compound, system, theory, remark, result
gaseous Y(iPr-fmd)2, "name: bis(N,N'-diisopropylformamidinato)yttrium", binary-encounter-Bethe (BEB) theory on G0W0 levels//ωB97X-D3(BJ), not checked against measurements, electron-impact total ionization cross section (TICS) at 8 eV 2.39 Å²; electron-impact total ionization cross section (TICS) at 10 eV 3.97 Å²; electron-impact total ionization cross section (TICS) at 12 eV 5.90 Å²; electron-impact total ionization cross section (TICS) at 15 eV 11.5 Å²; electron-impact total ionization cross section (TICS) at 20 eV 23.2 Å²; electron-impact total ionization cross section (TICS) at 30 eV 39.6 Å²
gaseous HfH, name: hafnium monohydride, binary-encounter-Bethe (BEB) theory on Hartree-Fock orbitals with an ωB97M-V threshold, not checked against measurements; its ionization threshold is unsure, electron-impact total ionization cross section (TICS) at 8 eV 0.629 Å²; electron-impact total ionization cross section (TICS) at 10 eV 1.89 Å²; electron-impact total ionization cross section (TICS) at 12 eV 2.97 Å²
gaseous RuCp(dmpd), "name: (cyclopentadienyl)(2,4-dimethylpentadienyl)ruthenium", binary-encounter-Bethe (BEB) theory on Hartree-Fock orbitals with an ωB97M-V threshold, not checked against measurements, electron-impact total ionization cross section (TICS) at 8 eV 0.177 Å²
gaseous Co(SiH3)(CO)3, name: tricarbonyl(silyl)cobalt, binary-encounter-Bethe (BEB) theory on Hartree-Fock orbitals with an ωB97M-V threshold, not checked against measurements; its ionization threshold is unsure, electron-impact total ionization cross section (TICS) at 8 eV 0.00577 Å²; electron-impact total ionization cross section (TICS) at 10 eV 0.327 Å²
gaseous CoCp(C2Me2), name: (2-butyne)(cyclopentadienyl)cobalt, binary-encounter-Bethe (BEB) theory on G0W0 levels//ωB97X-D3(BJ), not checked against measurements; a ground state's spin is unsure, electron-impact total ionization cross section (TICS) at 8 eV 0.0963 Å²; electron-impact total ionization cross section (TICS) at 10 eV 0.931 Å²; electron-impact total ionization cross section (TICS) at 12 eV 2.28 Å²; electron-impact total ionization cross section (TICS) at 15 eV 4.84 Å²; electron-impact total ionization cross section (TICS) at 20 eV 10.3 Å²; electron-impact total ionization cross section (TICS) at 30 eV 18.4 Å²
gaseous CaCl, name: calcium monochloride, binary-encounter-Bethe (BEB) theory on G0W0 levels//ωB97X-D3(BJ), not checked against measurements, electron-impact total ionization cross section (TICS) at 8 eV 0.910 Å²; electron-impact total ionization cross section (TICS) at 10 eV 1.75 Å²; electron-impact total ionization cross section (TICS) at 12 eV 2.77 Å²; electron-impact total ionization cross section (TICS) at 15 eV 4.47 Å²; electron-impact total ionization cross section (TICS) at 20 eV 6.33 Å²; electron-impact total ionization cross section (TICS) at 30 eV 8.05 Å²
gaseous Ir(PF3)4, name: tetrakis(trifluorophosphine)iridium, binary-encounter-Bethe (BEB) theory on G0W0 levels//ωB97X-D3(BJ), not checked against measurements, electron-impact total ionization cross section (TICS) at 8 eV 0.00957 Å²; electron-impact total ionization cross section (TICS) at 10 eV 0.273 Å²; electron-impact total ionization cross section (TICS) at 12 eV 1.07 Å²; electron-impact total ionization cross section (TICS) at 15 eV 2.48 Å²; electron-impact total ionization cross section (TICS) at 20 eV 6.25 Å²; electron-impact total ionization cross section (TICS) at 30 eV 15.1 Å²
gaseous GaH(NMe3), name: hydrido(trimethylamine)gallium, binary-encounter-Bethe (BEB) theory on G0W0 levels//ωB97X-D3(BJ), not checked against measurements, electron-impact total ionization cross section (TICS) at 8 eV 0.385 Å²; electron-impact total ionization cross section (TICS) at 10 eV 1.20 Å²; electron-impact total ionization cross section (TICS) at 12 eV 2.10 Å²; electron-impact total ionization cross section (TICS) at 15 eV 3.64 Å²; electron-impact total ionization cross section (TICS) at 20 eV 6.96 Å²; electron-impact total ionization cross section (TICS) at 30 eV 11.6 Å²
gaseous ReF, name: rhenium monofluoride, binary-encounter-Bethe (BEB) theory on G0W0 levels//ωB97X-D3(BJ), not checked against measurements; a ground state's spin is unsure, electron-impact total ionization cross section (TICS) at 8 eV 0.0965 Å²; electron-impact total ionization cross section (TICS) at 10 eV 0.509 Å²; electron-impact total ionization cross section (TICS) at 12 eV 1.30 Å²; electron-impact total ionization cross section (TICS) at 15 eV 2.41 Å²; electron-impact total ionization cross section (TICS) at 20 eV 4.07 Å²; electron-impact total ionization cross section (TICS) at 30 eV 6.03 Å²
gaseous La(allyl)3, name: tris(allyl)lanthanum, binary-encounter-Bethe (BEB) theory on Hartree-Fock orbitals with an ωB97M-V threshold, not checked against measurements, electron-impact total ionization cross section (TICS) at 8 eV 0.241 Å²; electron-impact total ionization cross section (TICS) at 10 eV 1.91 Å²; electron-impact total ionization cross section (TICS) at 12 eV 3.51 Å²; electron-impact total ionization cross section (TICS) at 15 eV 6.48 Å²; electron-impact total ionization cross section (TICS) at 20 eV 12.1 Å²; electron-impact total ionization cross section (TICS) at 30 eV 20.3 Å²
gaseous SnMe2I, name: iododimethyltin, binary-encounter-Bethe (BEB) theory on G0W0 levels//ωB97X-D3(BJ), not checked against measurements, electron-impact total ionization cross section (TICS) at 8 eV 0.0133 Å²; electron-impact total ionization cross section (TICS) at 10 eV 0.566 Å²; electron-impact total ionization cross section (TICS) at 12 eV 2.18 Å²; electron-impact total ionization cross section (TICS) at 15 eV 4.68 Å²; electron-impact total ionization cross section (TICS) at 20 eV 8.88 Å²; electron-impact total ionization cross section (TICS) at 30 eV 13.8 Å²
gaseous AlMe2(iPr-amd), "name: (N,N'-diisopropylacetamidinato)dimethylaluminium", binary-encounter-Bethe (BEB) theory on Hartree-Fock orbitals with an ωB97M-V threshold, not checked against measurements, electron-impact total ionization cross section (TICS) at 8 eV 0.0335 Å²; electron-impact total ionization cross section (TICS) at 10 eV 0.448 Å²; electron-impact total ionization cross section (TICS) at 12 eV 1.24 Å²; electron-impact total ionization cross section (TICS) at 15 eV 3.73 Å²; electron-impact total ionization cross section (TICS) at 20 eV 10.8 Å²; electron-impact total ionization cross section (TICS) at 30 eV 21.5 Å²